Computed values

Formula  Symmetry  Theory  Calculated band gap [eV]
Zr21Si6C6N22  P-3m1  DFT-r2SCAN  0.00
AsPSe3  P21/c  an optimally tuned hybrid with spin-orbit coupling  2.60
MoZn16Si15N32  P1, #1  r2SCANh  2.26
Sr8Ca8Y7Ru8O45(BO3)  P1  DFT-HSE06  2.36